{"compound": "C₁₆H₁₄O₄", "space_group": "Cc", "method": "r2SCAN+rVV10", "shortest C–H distance [Å]": 1.08, "shortest C–O distance [Å]": 1.22, "NN C–C separation [Å]": 1.38}
{"compound": "Sc₃Ni₄Zn₄", "space_group": "Immm", "method": "r²SCAN", "NN Ni–Ni separation [Å]": 2.36, "shortest Ni–Zn distance [Å]": 2.38, "shortest Sc–Ni distance [Å]": 2.69}